Computed values

At the GGA-PBEsol level, CsSnBr2I [Amm2] (+1% uniaxial strain along [001]) shows an energy relative to the unstrained cell of 0.268 meV/atom and a uniaxial stress, positive in tension of 0.219 GPa. At the PET-OMat-S (machine-learned potential) level, In4PAs3 [R3m] (+3% biaxial strain in the (0001) plane) shows an energy relative to the unstrained cell of 16.59 meV/atom and a mean in-plane stress, positive in tension of 2.929 GPa. According to GGA-PBEsol, lithium nitrate (LiNO3) [R-3c] (+2.25% uniaxial strain along [11-20], other dimensions held) has an energy relative to the unstrained cell of 0.877 meV/atom and a uniaxial stress, positive in tension of 2.089 GPa. According to MACE-MPA-0 (machine-learned potential), Ba2Mn3As2O2 [I-4m2] (-3% uniaxial strain along [110]) has an energy relative to the unstrained cell of 4.820 meV/atom and a uniaxial stress, positive in tension of -2.273 GPa. At the GGA-PBEsol level, In2Ga2SSe3 [P3m1] (-1% uniaxial strain along [11-20]) (remark: doubtful: it includes the strain energy of another functional's geometry) shows an energy relative to the unstrained cell of -0.107 meV/atom. At the GGA-PBE level, tantalum(V) oxide (Ta2O5) [Cmmm] (-3% uniaxial strain along [100]) shows an energy relative to the unstrained cell of 10.19 meV/atom and a uniaxial stress, positive in tension of -7.416 GPa. At the PET-OMat-S (machine-learned potential) level, a sheet of GeSe (+1% biaxial strain in its plane) (remark: doubtful: it relaxed to a cell whose proportions differ from the given one's by over 8%) shows an energy relative to the unstrained cell of 1.271 meV/atom and a mean in-plane stress, positive in tension of 0.455 N/m. At the PET-MAD-S 1.6+D3(BJ) (machine-learned potential) level, stannic bromide (SnBr4) [P2_1/c] (+2.25% shear strain between [010] and [001]) shows an energy relative to the unstrained cell of 0.273 meV/atom and a shear stress of 0.111 GPa. According to GGA-PBEsol, SnSi5C6 [P3m1] (-4.5% uniaxial strain along [0001]) has an energy relative to the unstrained cell of 36.00 meV/atom and a uniaxial stress, positive in tension of -23.03 GPa. According to Buckingham (force field), TiO2(B) [C2/m] (+2.4% biaxial strain in the (010) plane) has an energy relative to the unstrained cell of 15.23 meV/atom and a mean in-plane stress, positive in tension of 8.105 GPa. At the PET-OMat-S (machine-learned potential) level, AlBNP [P3m1] (-1% biaxial strain in the (0001) plane) shows an energy relative to the unstrained cell of 2.860 meV/atom and a mean in-plane stress, positive in tension of -4.092 GPa. At the r²SCAN level, CuIn5S4Se4 [Cmm2] (-3% uniaxial strain along [010]) shows an energy relative to the unstrained cell of 4.153 meV/atom and a uniaxial stress, positive in tension of -1.658 GPa. At the PET-OMat-S (machine-learned potential) level, Ge7Si3 [R3m] (+1.6% biaxial strain in the (10-10) plane) shows an energy relative to the unstrained cell of 5.295 meV/atom and a mean in-plane stress, positive in tension of 2.260 GPa. According to GGA-PBEsol, α-trisilicon tetranitride [P31c] (-2% biaxial strain in the (0001) plane) (remark: doubtful) has an energy relative to the unstrained cell of 13.28 meV/atom. According to GGA-PBEsol, MgCdZnO3 [P3m1] (-3% biaxial strain in the (0001) plane, other dimensions held) (remark: doubtful) has an energy relative to the unstrained cell of 24.50 meV/atom. At the PET-OMat-S (machine-learned potential) level, MnFeCo2 [Imm2] (-1.2% biaxial strain in the (001) plane) shows an energy relative to the unstrained cell of 3.599 meV/atom and a mean in-plane stress, positive in tension of -4.237 GPa.